gamma-SrRh₂As₂(1 0 1) surface, 11.4 Å thin film
functional: HSE06 hybrid DFT
DOS within ~0.2 eV of E_F: 0.256 states/eV per atom

PtNi₂CuAl₂(1 1 0) surface in P4mm, #99, 8.2 Å thin film
functional: DFT (PBEsol)
DOS within ~0.2 eV of E_F: 0.540 states/eV per atom